DFT results

- divanadium hydride (space group C222): r²SCAN formation energy -0.2 eV per atom
- NaInTe$_{2}$ (space group I4/mcm): DD-r2SCANH with spin-orbit coupling excess of the least direct gap over the band gap by DD-r2SCANH 0.26 eV